DFT results

trigonal In$_{3}$NPAs (P3m1, #156) by PET-OMAD-S (machine-learned potential) -> lowest Γ-point phonon frequency excluding acoustic modes (imaginary reported as negative) 37.14 cm-1
chalcopyrite silver indium diselenide (I-42d, #122), (001) plane strained biaxially by +2% by LDA -> lowest Γ-point phonon frequency excluding acoustic modes (imaginary reported as negative) 27.82 cm-1
GeSb$_{2}$SeTe$_{3}$, nanosheet, ε$_{biax}$ = +1% in plane by PBEsol -> lowest Γ-point phonon frequency excluding acoustic modes (imaginary reported as negative) 39.11 cm-1
rhombohedral CaHfO$_{2}$F$_{2}$ (R3m, #160) by SevenNet-0 (machine-learned potential) -> lowest Γ-point phonon frequency excluding acoustic modes (imaginary reported as negative) 125.7 cm-1
Al3As2P (P3m1) by PET-MAD-S 1.6+D3(BJ) (machine-learned potential) -> lowest Γ-point phonon frequency excluding acoustic modes (imaginary reported as negative) 68.16 cm-1
Pb2HfZrO6 (P4/mmm) by PBEsol -> lowest Γ-point phonon frequency excluding acoustic modes (imaginary reported as negative) -127.3 cm-1
tetragonal GeSi$_{3}$ (P-4m2, #115) by PBEsol -> lowest Γ-point phonon frequency excluding acoustic modes (imaginary reported as negative) 113.9 cm-1
KO4I (F-43m) by MACE-MPA-0 (machine-learned potential) -> lowest Γ-point phonon frequency excluding acoustic modes (imaginary reported as negative) -113.3 cm-1
cubic Zn$_{3}$O$_{4}$ (Fd-3m, #227) by SevenNet-0 (machine-learned potential) -> lowest Γ-point phonon frequency excluding acoustic modes (imaginary reported as negative) 91.48 cm-1
hexagonal ZrMoS$_{4}$ (P-6m2, #187) by LDA -> lowest Γ-point phonon frequency excluding acoustic modes (imaginary reported as negative) 26.02 cm-1
ilmenite-type MgSnO3 (R-3) by rigid-ion Morse (force field) -> lowest Γ-point phonon frequency excluding acoustic modes (imaginary reported as negative) 166.3 cm-1
zinc-blende BP (F-43m), -1.5% uniaxial strain along [111] by PBE+D3(BJ) -> lowest Γ-point phonon frequency excluding acoustic modes (imaginary reported as negative) 825.7 cm-1, mean electronic dielectric constant ε$_{∞}$ 9.187; vs experimental value: unstrained BP (F-43m): electronic permittivity 7.8 (300 K)